Computed values

Sc2Ni5AlB2 (P4/mbm) by r2SCAN -> electrons per atom (filled shells, B 2p) 2.8, band centre from the Fermi level (filled shells, B 2p) -4.41 eV
CaLaPdSi2 (C2/m) by r2SCAN -> electrons per atom (filled shells, La 5d) 2.1, band centre from the Fermi level (filled shells, La 5d) -2.27 eV, electrons per atom (filled shells, La 4f) 0.2, band centre from the Fermi level (filled shells, La 4f) -1.63 eV, electrons per atom (filled shells, Pd 4d) 9.3, band centre from the Fermi level (filled shells, Pd 4d) -3.38 eV
NiLaF$_5$ (C2/c) by r²SCAN+U -> electrons per atom (filled shells, La 5d) 0.9, band centre from the valence band top (filled shells, La 5d) -3.21 eV, electrons per atom (filled shells, La 4f) 0.2, band centre from the valence band top (filled shells, La 4f) -2.46 eV, electrons per atom (filled shells, Ni 3d) 8.1, band centre from the valence band top (filled shells, Ni 3d) -1.42 eV
HfMgN$_2$ (I4$_1$/amd) by r2SCAN -> electrons per atom (filled shells, Hf 5d) 2.1, band centre from the valence band top (filled shells, Hf 5d) -3.44 eV, electrons per atom (filled shells, N 2p) 4.5, band centre from the valence band top (filled shells, N 2p) -2.62 eV
antiperovskite Nd3PbN by r²SCAN+rVV10 -> electrons per atom (filled shells, N 2p) 4.0, band centre from the Fermi level (filled shells, N 2p) -3.49 eV
Cr$_8$Mn$_3$CuS$_{16}$ (R3m) by r2SCAN -> electrons per atom (filled shells, Cu 3d) 9.6, band centre from the Fermi level (filled shells, Cu 3d) -1.92 eV, electrons per atom (filled shells, Mn 3d) 5.2, band centre from the Fermi level (filled shells, Mn 3d) -3.23 eV, electrons per atom (filled shells, Cr 3d) 4.7, band centre from the Fermi level (filled shells, Cr 3d) -2.39 eV
Pb2Bi2Te4S (P-3m1) by r²SCAN+rVV10 -> electrons per atom (filled shells, Te 5s) 1.8, band centre from the valence band top (filled shells, Te 5s) -10.77 eV, electrons per atom (filled shells, Te 5p) 4.4, band centre from the valence band top (filled shells, Te 5p) -2.24 eV, electrons per atom (filled shells, S 3p) 4.7, band centre from the valence band top (filled shells, S 3p) -2.64 eV
NbInBa$_2$O$_6$ (P4/mmm) by r2SCAN -> electrons per atom (filled shells, Ba 5p) 5.9, band centre from the valence band top (filled shells, Ba 5p) -11.61 eV, electrons per atom (filled shells, In 5s) 0.5, band centre from the valence band top (filled shells, In 5s) -5.90 eV, electrons per atom (filled shells, In 5p) 0.7, band centre from the valence band top (filled shells, In 5p) -3.95 eV
C$_{22}$H$_{14}$Br$_2$O$_2$ (P$\bar{1}$) by r²SCAN+rVV10 -> electrons per atom (filled shells, Br 4p) 5.0, band centre from the valence band top (filled shells, Br 4p) -3.24 eV
Li2MgHgI6 (R3) by r²SCAN+rVV10 -> electrons per atom (filled shells, Hg 5d) 10, band centre from the valence band top (filled shells, Hg 5d) -6.44 eV, electrons per atom (filled shells, I 5p) 5.6, band centre from the valence band top (filled shells, I 5p) -1.53 eV
RhScBa$_2$O$_6$ (Fm$\bar{3}$m) by r2SCAN -> electrons per atom (filled shells, O 2p) 5.0, band centre from the Fermi level (filled shells, O 2p) -2.76 eV
Sr2In3Sn (Cm) by r2SCAN -> electrons per atom (filled shells, In 5s) 1.3, band centre from the Fermi level (filled shells, In 5s) -5.64 eV, electrons per atom (filled shells, In 5p) 2.4, band centre from the Fermi level (filled shells, In 5p) -2.57 eV, electrons per atom (filled shells, Sn 5s) 1.5, band centre from the Fermi level (filled shells, Sn 5s) -7.42 eV
Pt$_4$Pd$_2$Y$_2$P (I4/mmm) by r2SCAN -> electrons per atom (filled shells, P 3p) 3.5, band centre from the Fermi level (filled shells, P 3p) -6.29 eV
Hf$_2$GeSi (P2$_1$/m) by r2SCAN -> electrons per atom (filled shells, Hf 5d) 3.3, band centre from the Fermi level (filled shells, Hf 5d) -2.75 eV, electrons per atom (filled shells, Ge 4s) 1.2, band centre from the Fermi level (filled shells, Ge 4s) -9.76 eV, electrons per atom (filled shells, Ge 4p) 2.9, band centre from the Fermi level (filled shells, Ge 4p) -3.94 eV
Pd$_2$BaSi (Pnma) by r2SCAN -> electrons per atom (filled shells, Ba 5p) 6.0, band centre from the Fermi level (filled shells, Ba 5p) -13.69 eV, electrons per atom (filled shells, Pd 4d) 9.4, band centre from the Fermi level (filled shells, Pd 4d) -3.27 eV, electrons per atom (filled shells, Si 3p) 3.1, band centre from the Fermi level (filled shells, Si 3p) -3.20 eV
LuOCl (R$\bar{3}$m) by r²SCAN+rVV10 -> electrons per atom (filled shells, Lu 5d) 1.3, band centre from the valence band top (filled shells, Lu 5d) -2.53 eV, electrons per atom (filled shells, Lu 4f) 14, band centre from the valence band top (filled shells, Lu 4f) -1.88 eV, electrons per atom (filled shells, O 2p) 4.9, band centre from the valence band top (filled shells, O 2p) -2.10 eV